DFT results

| Formula | Symmetry | Case | Theory | Remark | Energy change of the overall reaction per etched atom [eV] |
|---|---|---|---|---|---|
| amorphous HfOF2 | - | reaction Hf* + 4 F* + SiCl4(g) → Hf vacancy + HfF3Cl(g) + SiFCl3(g) at a top Hf atom (originally bonded to 6 F), 1.39 nm² cell | rev-vdW-DF2//r2SCAN+rVV10 | r2SCAN+rVV10 missed its lab check on which materials etch; one site of one small amorphous model | 1.98 |
| YF3(010) | - | reaction Y* + 3 F* + 3 Hacac(g) → Y vacancy + Y(acac)3(g) + 3 HF(g) at a top Y atom (originally bonded to 8 F), 1.66 nm^2 surface supercell | r2SCAN+rVV10 | this method missed its lab check on which materials etch | 5.18 |
| Co bulk | P63/mmc | etch reaction Co(s) + 2 H(Me2amd)(g) → Co(Me2amd)2(g) + H2(g) (Me2amd = N,N'-dimethylacetamidinate) | rev-vdW-DF2//r2SCAN+rVV10 | only r2SCAN+rVV10 has a lab check's verdict; another spin state is close in energy | 1.57 |
| fluorinated β-Ga2O3(010), θ(F) = 11.6 nm⁻² | - | reaction Ga* + 3 F* + THF(g) → Ga vacancy + GaF3(THF)(g) at a top Ga atom (originally bonded to 3 F and 2 O), 1.37 nm^2 surface supercell | r2SCAN+rVV10 | not checked against measurements; the surface is metastable, as it has a lower form | 3.44 |
| F-terminated wurtzite ZnO(10-10) with 11.9 F/nm² | - | reaction Zn* + 2 F* + Htfac(g) → Zn vacancy + ZnF(tfac)(g) + HF(g) (tfac = trifluoroacetylacetonate) at a top Zn atom (originally bonded to 4 F and 1 O), 1.34 nm^2 surface supercell | HSE06-D3(BJ)//r2SCAN+rVV10 | r2SCAN+rVV10 missed its lab check on which materials etch; the surface is metastable, as it has a lower form | 2.08 |
| bulk solid phase of In2O3 | Ia-3 | etch reaction 1/2 In2O3(s) + 3 HCOOH(g) → In(HCOO)3(g) + 1.5 H2O(g) | ωB97M-V//r2SCAN+rVV10 | only r2SCAN+rVV10 has a lab check's verdict | 0.36 |
| SnF4(001) | - | reaction Sn* + 4 F* + 2 Ga(NMe2)3(g) → Sn vacancy + SnF2(NMe2)2(g) + 2 GaF(NMe2)2(g) at a top Sn atom (originally bonded to 6 F), 1.65 nm^2 surface supercell | HSE06-D3(BJ)//r2SCAN+rVV10 | r2SCAN+rVV10 missed its lab check on which materials etch | 3.35 |
| amorphous HfF4 | - | reaction Hf* + 4 F* + 2 H2(g) → Hf vacancy + HfH2F2(g) + 2 HF(g) at a top Hf atom (originally bonded to 6 F), 1.39 nm² cell | rev-vdW-DF2//r2SCAN+rVV10 | r2SCAN+rVV10 missed its lab check on which materials etch; one site of one small amorphous model | 6.60 |
| (111) surface of β-PbF2 | - | reaction Pb* + 2 F* + Hhfac(g) → Pb vacancy + PbF(hfac)(g) + HF(g) at a top Pb atom (originally bonded to 7 F), 1.35 nm^2 surface supercell | rev-vdW-DF2//r2SCAN+rVV10 | r2SCAN+rVV10 missed its lab check on which materials etch; the vacancy's form may be peculiar to r2SCAN+rVV10 | 2.90 |
| α-AlF3(01-12), five-coordinated site | - | reaction Al* + 3 F* + 3 HBr(g) → Al vacancy + AlBr3(g) + 3 HF(g) at a top Al atom (originally bonded to 5 F), 1.92 nm^2 surface supercell | r2SCAN+rVV10 | this method missed its lab check on which materials etch | 6.36 |
| HfF4(100) | - | reaction Hf* + 4 F* + 4 Al(CH3)3(g) → Hf vacancy + Hf(CH3)4(g) + 4 AlF(CH3)2(g) at a top Hf atom (originally bonded to 6 F), 1.52 nm^2 surface supercell | r2SCAN+rVV10 | this method missed its lab check on which materials etch | 4.82 |
| surface-fluorinated monoclinic ZrO2(-111) (F coverage: 18.0 atoms/nm²) | - | reaction Zr* + 4 F* + 2 HCOOH(g) → Zr vacancy + ZrF2(HCOO)2(g) + 2 HF(g) at a top Zr atom (originally bonded to already come out onto the surface, 6.4 Å from its site, and has 6 F), surface: rebuilt, cell area: 1.33 nm² | HSE06-D3(BJ)//r2SCAN+rVV10 | r2SCAN+rVV10 missed its lab check on which materials etch; the surface has many rebuilt forms, and lower ones may exist; the surface is metastable, as it has a lower form | 2.89 |
| CuCl2(001) | - | reaction Cu* + 2 Cl* + TMEDA(g) → Cu vacancy + CuCl2(TMEDA)(g) (TMEDA = tetramethylethylenediamine) at a top Cu atom (originally bonded to 4 Cl), 1.67 nm² cell | r2SCAN+rVV10 | not checked against measurements; a lower magnetic state may exist | 1.54 |
| bulk solid phase of MgCl2 | R-3m | etch reaction MgCl2(s) + THF(g) → MgCl2(THF)(g) | ωB97M-V//r2SCAN+rVV10 | only r2SCAN+rVV10 has a lab check's verdict | 1.37 |
| adatom on Cu(111) | - | reaction Cu* + 2 HCl(g) + 2 N2H4(g) → CuCl2(N2H4)2(g) + H2(g) at the added Cu atom (originally bonded to 3 Cu), 1.37 nm^2 surface supercell | rev-vdW-DF2//r2SCAN+rVV10 | not checked against measurements | -1.74 |
| bulk solid phase of CoCl2 | R-3m | etch reaction CoCl2(s) + HCOOH(g) → CoCl(HCOO)(g) + HCl(g) | ωB97M-V//r2SCAN+rVV10 | only r2SCAN+rVV10 has a lab check's verdict | 2.55 |
| Cl-terminated m-HfO2(-111) (9.2 Cl nm⁻²) | - | reaction Hf* + 4 Cl* + 2 HCOOH(g) → Hf vacancy + HfCl2(HCOO)2(g) + 2 HCl(g) at a top Hf atom (originally bonded to 4 O and 3 Cl), 1.31 nm^2 surface supercell | RPBE//r2SCAN+rVV10 | r2SCAN+rVV10 missed its lab check on which materials etch; includes the strain of a crowded layer; may include a rearrangement of the surface | -1.98 |
| bulk solid phase of InF3 | R-3c | etch reaction InF3(s) + 2 HCOOH(g) → InF(HCOO)2(g) + 2 HF(g) | rev-vdW-DF2//r2SCAN+rVV10 | only r2SCAN+rVV10 has a lab check's verdict | 1.97 |
| bulk solid phase of ZrF4 | C2/c | etch reaction ZrF4(s) + pyridine(g) → ZrF4(py)(g) (py = pyridine) | rev-vdW-DF2//r2SCAN+rVV10 | only r2SCAN+rVV10 has a lab check's verdict | 0.89 |
| bulk solid phase of ScF3 | Pm-3m | etch reaction ScF3(s) + C2H6(g) → ScF2(C2H5)(g) + HF(g) | RPBE//r2SCAN+rVV10 | only r2SCAN+rVV10 has a lab check's verdict | 5.06 |
| bulk solid phase of MgO | Fm-3m | etch reaction MgO(s) + 2 H(Me2amd)(g) → Mg(Me2amd)2(g) + H2O(g) (Me2amd = N,N'-dimethylacetamidinate) | rev-vdW-DF2//r2SCAN+rVV10 | only r2SCAN+rVV10 has a lab check's verdict | 1.85 |
| LaF3(0001) | - | reaction La* + 3 F* + 3 HI(g) → La vacancy + LaI3(g) + 3 HF(g) at a top La atom (originally bonded to 9 F), 1.33 nm² cell | ωB97M-V//r2SCAN+rVV10 | r2SCAN+rVV10 missed its lab check on which materials etch | 6.76 |
| fluorinated α-Al2O3(0001) with 15.3 F/nm² | - | reaction Al* + 3 F* + H2(g) → Al vacancy + AlHF2(g) + HF(g) at a top Al atom (originally bonded to 3 O and 3 F), 1.37 nm^2 surface supercell | ωB97M-V//r2SCAN+rVV10 | r2SCAN+rVV10 missed its lab check on which materials etch | 6.18 |
| NiCl2(10-14) | - | reaction Ni* + 2 Cl* + CH4(g) → Ni vacancy + NiCl(CH3)(g) + HCl(g) at a top Ni atom (originally bonded to 5 Cl), 1.44 nm^2 surface supercell | HSE06-D3(BJ)//r2SCAN+rVV10 | r2SCAN+rVV10 missed its lab check on which materials etch | 5.10 |